DFT results

Q: What does HSE06 on r2SCAN geometries give for an In atom (with a share of the trapped electrons; neighbours O at 2.14, 2.23, 2.23 and 2.54 Å; nearest metal Ga at 2.80 Å; 1.75 Å from the defect) at an O vacancy with one H 2.1 Å away (charge -1; as H on metal; the missing O was bonded to 2 In and 1 Ga; the metals nearest to the vacant site are Ga at 1.5 Å, In at 1.7 Å, In at 2.3 Å, Ga at 3.8 Å and In at 3.9 Å) in amorphous In-Ga-Zn-O (In:Ga:Zn = 2:1:1) (remark: such values missed their lab check, which had only other elements; a learned potential made the glass; metals trap two of the electrons, and in HSE06 such forms are almost never as stable as charge +1)?
A: The C_Q (e²qQ/h) of ¹¹⁵In is -391 MHz and the ηQ is 0.30.

Q: What does r2SCAN give for an In atom (bonded to 6 O; 3.08 Å from the defect) at interstitial H (charge +1; as a hydroxyl; nearest metals In at 2.7 Å, In at 2.8 Å, Zn at 2.8 Å, In at 2.9 Å and In at 3.1 Å) in amorphous InZnO_x (In/Zn = 2/1) (remark: such values missed their lab check, which had only other elements; a learned potential made the glass)?
A: The C_Q (e²qQ/h) of ¹¹⁵In is 207 MHz and the ηQ is 0.63.

Q: What does LAK on r2SCAN geometries give for an In atom (bonded to 6 O; 3.71 Å from the defect) at an O vacancy holding one H (charge -1; as H on metal; the missing O was bonded to 2 Ga and 2 Zn; nearest metals Ga at 1.6 Å, Zn at 1.7 Å, Zn at 2.0 Å, Ga at 2.5 Å and Zn at 3.4 Å) in a-InGaZnO₄ obtained at a quenching rate of 3 K ps⁻¹ (remark: such values missed their lab check, which had only other elements; a learned potential made the glass; it may ionize in a larger cell; metals trap two of the electrons, and in HSE06 such forms are almost never as stable as charge +1)?
A: The C_Q (e²qQ/h) of ¹¹⁵In is 243 MHz.

Q: What does r2SCAN give for an In atom (bonded to 5 O; 3.48 Å from the defect) at an O vacancy (charge +2; the missing O was bonded to 4 In; nearest metals In at 2.3 Å, In at 2.5 Å, In at 2.6 Å, Zn at 3.2 Å and In at 3.4 Å) in amorphous In-Ga-Zn oxide (In:Ga:Zn = 4:2:3) (remark: such values missed their lab check, which had only other elements; a learned potential made the glass)?
A: The C_Q (e²qQ/h) of ¹¹⁵In is 93 MHz and the ηQ is 0.76.

Task: estimate the r2SCAN result for an In atom (bonded to 6 O at 2.12 to 2.36 Å) in amorphous InZnO_x (In/Zn = 1/1) (defect-free, melt-quenched sample 6) (remark: such values missed their lab check, which had only other elements; a learned potential made the glass).
Answer: C_Q (e²qQ/h) of ¹¹⁵In 183 MHz and ηQ 0.54

Task: estimate the r2SCAN result for an In atom (with a share of the trapped electrons; neighbours O at 2.12, 2.17, 2.19 and 2.29 Å; nearest metal In at 2.88 Å; 2.2 Å from the defect) at an O vacancy holding one H (charge -1; as H on metal; the missing O was bonded to 2 In and 1 Zn; nearest metals Zn at 1.9 Å, In at 2.1 Å, In at 2.2 Å, Zn at 2.6 Å and Zn at 2.9 Å) in amorphous InZnO_x (In/Zn = 1/3) (remark: such values missed their lab check, which had only other elements; a learned potential made the glass; it may ionize in a larger cell; metals trap two of the electrons, and in HSE06 such forms are almost never as stable as charge +1).
Answer: C_Q (e²qQ/h) of ¹¹⁵In 166 MHz and ηQ 0.61

Q: What does HSE06 on r2SCAN geometries give for an In atom (bonded to 6 O at 2.09 to 2.36 Å) in amorphous InGaO_x (In/Ga = 1/2) (defect-free, melt-quenched sample 8) (remark: such values missed their lab check, which had only other elements; a learned potential made the glass)?
A: The C_Q (e²qQ/h) of ¹¹⁵In is -190 MHz.

Task: estimate the HSE06 on r2SCAN geometries result for an In atom (bonded to 5 O at 2.05 to 2.27 Å) in amorphous In-Ga-Zn-O (In:Ga:Zn = 3:2:1) (defect-free, melt-quenched sample 4) (remark: such values missed their lab check, which had only other elements; a learned potential made the glass).
Answer: C_Q (e²qQ/h) of ¹¹⁵In 159 MHz

Q: What does LAK on r2SCAN geometries give for an In atom (bonded to 6 O; 3.85 Å from the defect) at an O vacancy with one H 2.1 Å away (charge -1; as H on metal; the missing O was bonded to 2 Ga and 1 Zn; the metals nearest to the vacant site are Ga at 1.4 Å, Ga at 1.4 Å, Zn at 2.1 Å, In at 3.1 Å and Zn at 3.1 Å) in amorphous In-Ga-Zn-O (In:Ga:Zn = 1:1:2) (remark: such values missed their lab check, which had only other elements; a learned potential made the glass; metals trap two of the electrons, and in HSE06 such forms are almost never as stable as charge +1)?
A: The C_Q (e²qQ/h) of ¹¹⁵In is 308 MHz.

Q: What does LAK on r2SCAN geometries give for an In atom (bonded to 5 O; 2.88 Å from the defect) at interstitial H (charge +1; as a hydroxyl; nearest metals Ga at 2.6 Å, Zn at 2.6 Å, In at 2.7 Å, In at 2.7 Å and In at 2.7 Å) in amorphous In-Ga-Zn-O (In:Ga:Zn = 2:3:1) (remark: such values missed their lab check, which had only other elements; a learned potential made the glass; the structure isn't a minimum in HSE06; includes a lasting rearrangement of the glass)?
A: The C_Q (e²qQ/h) of ¹¹⁵In is 183 MHz.

Q: What does r2SCAN give for an In atom (bonded to 5 O at 2.00 to 2.18 Å) (the higher in coupling of 2 such) in amorphous InGaO_x (In/Ga = 2/1) (defect-free, melt-quenched sample 8) (remark: such values missed their lab check, which had only other elements; a learned potential made the glass)?
A: The C_Q (e²qQ/h) of ¹¹⁵In is 146 MHz and the ηQ is 0.84.

Task: estimate the HSE06 on r2SCAN geometries result for an In atom (with a share of the trapped electrons; neighbours O at 2.18, 2.19, 2.20 and 2.46 Å; nearest metal Zn at 2.54 Å; 3.93 Å from the defect) at interstitial H (charge -1; as a hydroxyl; nearest metals Zn at 2.3 Å, Zn at 2.5 Å, In at 2.6 Å, In at 2.6 Å and In at 2.8 Å) in amorphous InZnO_x (In/Zn = 1/2) (remark: such values missed their lab check, which had only other elements; a learned potential made the glass; it may ionize in a larger cell; metals trap two of the electrons, and in HSE06 such forms are almost never as stable as charge +1; includes a lasting rearrangement of the glass).
Answer: C_Q (e²qQ/h) of ¹¹⁵In -286 MHz and ηQ 0.21

Task: estimate the r2SCAN result for an In atom (with a share of the trapped electrons; neighbours O at 2.10, 2.12, 2.26 and 2.57 Å; nearest metal Ga at 2.72 Å; 1.48 Å from the defect) at an O vacancy with one H 3.3 Å away (charge -1; as H on metal; the missing O was bonded to 2 Ga and 1 Zn; the metals nearest to the vacant site are In at 1.5 Å, Ga at 1.8 Å, Zn at 2.1 Å, In at 3.2 Å and Ga at 3.3 Å) in amorphous In-Ga-Zn oxide (In:Ga:Zn = 1:2:1) (remark: such values missed their lab check, which had only other elements; a learned potential made the glass; metals trap two of the electrons, and in HSE06 such forms are almost never as stable as charge +1).
Answer: C_Q (e²qQ/h) of ¹¹⁵In -343 MHz and ηQ 0.64

Task: estimate the HSE06 on r2SCAN geometries result for an In atom (with a share of the trapped electrons; neighbours O at 2.16, 2.18, 2.19, 2.25 and 2.53 Å; nearest metal In at 2.85 Å; 3.92 Å from the defect) at interstitial H (charge -1; as a hydroxyl; nearest metals In at 2.6 Å, In at 2.7 Å, In at 2.8 Å, In at 3.5 Å and In at 3.6 Å) in amorphous In2O3 (remark: such values missed their lab check, which had only other elements; a learned potential made the glass; the structure isn't a minimum in HSE06; it may ionize in a larger cell; metals trap two of the electrons, and in HSE06 such forms are almost never as stable as charge +1; includes a lasting rearrangement of the glass).
Answer: C_Q (e²qQ/h) of ¹¹⁵In -163 MHz and ηQ 0.83

Task: estimate the HSE06 on r2SCAN geometries result for an In atom (bonded to 6 O; 3.85 Å from the defect) at interstitial H (charge +1; as a hydroxyl; nearest metals In at 2.4 Å, In at 2.4 Å, In at 2.8 Å, In at 2.9 Å and In at 2.9 Å) in amorphous In-Ga oxide (In:Ga = 3:1) (remark: such values missed their lab check, which had only other elements; a learned potential made the glass).
Answer: C_Q (e²qQ/h) of ¹¹⁵In -134 MHz

Q: What does r2SCAN give for an In atom (with a share of the trapped electrons; neighbours O at 2.13, 2.14, 2.24 and 2.35 Å; nearest metal In at 2.79 Å; 2.84 Å from the defect) at interstitial H (charge -1; as a hydroxyl; nearest metals Ga at 2.6 Å, In at 2.7 Å, In at 2.9 Å, In at 2.9 Å and Ga at 2.9 Å) in amorphous In-Ga oxide (In:Ga = 1:1) (remark: such values missed their lab check, which had only other elements; a learned potential made the glass; metals trap two of the electrons, and in HSE06 such forms are almost never as stable as charge +1)?
A: The C_Q (e²qQ/h) of ¹¹⁵In is -249 MHz and the ηQ is 0.50.

Task: estimate the HSE06 on r2SCAN geometries result for an In atom (bonded to 4 O and 1 H; to 5 O without the defect; 2.12 Å from the defect) at an O vacancy holding two H (charge +2; as one H on metal and a hydroxyl; the missing O was bonded to 3 In; nearest metals In at 2.1 Å, In at 2.1 Å, In at 2.2 Å, In at 3.0 Å and In at 3.5 Å) in amorphous In-Ga-Zn-O (In:Ga:Zn = 4:1:1) (remark: such values missed their lab check, which had only other elements; a learned potential made the glass; the structure isn't a minimum in HSE06).
Answer: C_Q (e²qQ/h) of ¹¹⁵In -252 MHz

Task: estimate the r2SCAN result for an In atom (bonded to 5 O; to 6 O without the defect; 3.87 Å from the defect) at interstitial H (charge -1; as H on metal; nearest metals In at 1.7 Å, Zn at 2.2 Å, Ga at 3.0 Å, In at 3.1 Å and In at 3.5 Å) in amorphous In-Ga-Zn oxide (In:Ga:Zn = 10:1:1) (remark: such values missed their lab check, which had only other elements; a learned potential made the glass; usually not the lowest form at this charge; includes a lasting rearrangement of the glass; the sign means little, as η is near 1).
Answer: C_Q (e²qQ/h) of ¹¹⁵In -335 MHz and ηQ 0.91

Task: estimate the LAK on r2SCAN geometries result for an In atom (bonded to 6 O; 2.75 Å from the defect) at an O vacancy holding two H (charge +2; as one H on metal and a hydroxyl; the missing O was bonded to 1 In and 2 Zn; nearest metals Zn at 1.9 Å, Zn at 2.0 Å, In at 2.1 Å, In at 3.3 Å and Ga at 3.4 Å) in amorphous In-Ga-Zn-O (In:Ga:Zn = 3:1:2) (remark: such values missed their lab check, which had only other elements; a learned potential made the glass).
Answer: C_Q (e²qQ/h) of ¹¹⁵In 368 MHz

Q: What does r2SCAN give for an In atom (bonded to 5 O; to 6 O without the defect; 2.26 Å from the defect) at an O vacancy (charge +2; the missing O was bonded to 3 In and 1 Zn; nearest metals Zn at 1.3 Å, In at 2.3 Å, In at 2.4 Å, In at 2.9 Å and Zn at 3.2 Å) in amorphous InZnO_x (In/Zn = 5/1) (remark: such values missed their lab check, which had only other elements; a learned potential made the glass; includes a lasting rearrangement of the glass)?
A: The C_Q (e²qQ/h) of ¹¹⁵In is 193 MHz and the ηQ is 0.29.

Q: What does r2SCAN give for an In atom (bonded to 6 O; 3.48 Å from the defect) at an O vacancy holding two H (charge +2; as one H on metal and a hydroxyl; the missing O was bonded to 3 Ga; nearest metals Ga at 1.9 Å, Ga at 2.2 Å, Ga at 2.3 Å, In at 3.5 Å and Ga at 3.7 Å) in amorphous InGaO_x (In/Ga = 1/5) (remark: such values missed their lab check, which had only other elements; a learned potential made the glass)?
A: The C_Q (e²qQ/h) of ¹¹⁵In is 171 MHz and the ηQ is 0.88.

Q: What does LAK on r2SCAN geometries give for an In atom (bonded to 5 O; 3.33 Å from the defect) at an O vacancy holding one H (charge +1; as H on metal; the missing O was bonded to 2 In and 2 Zn; nearest metals In at 1.9 Å, Zn at 2.0 Å, Zn at 2.4 Å, In at 2.6 Å and Ga at 3.5 Å) in amorphous In-Ga-Zn-O (In:Ga:Zn = 5:1:3) (remark: such values missed their lab check, which had only other elements; a learned potential made the glass)?
A: The C_Q (e²qQ/h) of ¹¹⁵In is -165 MHz.

Q: What does r2SCAN give for an In atom (neighbours O at 2.11, 2.14, 2.25, 2.30 and 2.47 Å; H at 1.84 Å; nearest metal In at 3.15 Å; 1.84 Å from the defect) at an O vacancy with one H 2.1 Å away (charge -1; as H on metal; the missing O was bonded to 3 In and 1 Zn; the metals nearest to the vacant site are Zn at 1.7 Å, In at 1.7 Å, In at 2.1 Å, In at 2.6 Å and Zn at 3.6 Å) in amorphous In-Ga-Zn-O (In:Ga:Zn = 2:1:2) (remark: such values missed their lab check, which had only other elements; a learned potential made the glass; it may ionize in a larger cell; metals trap two of the electrons, and in HSE06 such forms are almost never as stable as charge +1)?
A: The C_Q (e²qQ/h) of ¹¹⁵In is -315 MHz and the ηQ is 0.84.

Task: estimate the r2SCAN result for an In atom (bonded to 5 O at 2.08 to 2.27 Å) in amorphous In-Ga-Zn-O (In:Ga:Zn = 3:1:1) (defect-free, melt-quenched sample 5) (remark: such values missed their lab check, which had only other elements; a learned potential made the glass).
Answer: C_Q (e²qQ/h) of ¹¹⁵In -191 MHz and ηQ 0.68